Simulation summary

## LiPbBr3 (space group R3c)
r2SCAN+rVV10 results
formation energy: -1.30 eV per atom

## silica (SiO₂) (space group I4̄2d, no. 122)
r2SCAN results
shear modulus: 80.3 GPa
Young's modulus: 213 GPa
experiment: SiO2 (amorphous, fused silica): Young's modulus = 72 GPa (298 K); SiO2 (amorphous, silica glass): shear modulus = 31.2 GPa

## Li₂CrVO₄ (space group R3̄m, no. 166)
r2SCAN+U results
density: 4.25 g/cm³
energy above competing phases: 1 meV/atom

## BaCd₂Sb₂ (space group P3̄m1, no. 164)
r2SCANh results
calculated band gap: 0.64 eV

## Cs₃Co₄O₁₂ (space group P6̄m2, no. 187)
r2SCAN results
formation energy: -1.00 eV per atom

## Nb4NiSi (space group P4/mcc)
PBE results
net magnetic moment: 0.00 μB per atom

## K2LiTlCl6 (space group Fm-3m)
r2SCAN+rVV10 results
calculated band gap: 2.14 eV

## Lu₂HfN₃Cl (space group P6̄m2, no. 187)
HSE06 results
calculated band gap: 2.29 eV

## KYBe4N4 (space group P4/mcc)
r2SCAN+rVV10 results
formation energy: -1.16 eV per atom

## Ba₂MnTeO₆ (space group Fm3̄m, no. 225)
HSE06 results
calculated band gap: 2.56 eV

## BeNbF₆ (space group C2/m, no. 12)
r2SCAN+rVV10 results
density: 3.47 g/cm³
energy above competing phases: 56 meV/atom
cohesive energy: 5.31 eV/atom

## cubic perovskite RbPbCl3 (space group Pm-3m)
HSE06 results
calculated band gap: 2.65 eV

## Zr₃Cu₄Ge₄ (space group Immm, no. 71)
PBE results
net magnetic moment: 0.00 μB per atom

## Eu₂VI₆ (space group R3̄, no. 148)
PBE results
density: 4.49 g/cm³
energy above competing phases: 26 meV/atom
cohesive energy: 3.14 eV/atom

## Pb2(BF4)F3 (space group Fdd2), no spin
PBE results
density: 4.90 g/cm³
cohesive energy: 4.58 eV/atom

## Rb2NaInH6 (space group Fm-3m)
PBEsol results
formation energy: -0.14 eV per atom